Simulation summary

According to RPBE, AlNiCu2(111) surface in #123 (slab: large) has an E_ads(H) from RPBE of -0.30 eV, a RPBE adsorption energy of CH3 of 1.11 eV and a DFT-RPBE adsorption energy of atomic hydrogen minus that of CH3 of -1.42 eV.